First-principles data

Cs2CaCd2Se4 [C2/m], -2% biaxial strain in the (010) plane
functional: r²SCAN
strain energy per atom: 3.911 meV per atom
mean in-plane stress (negative in compression): -0.986 GPa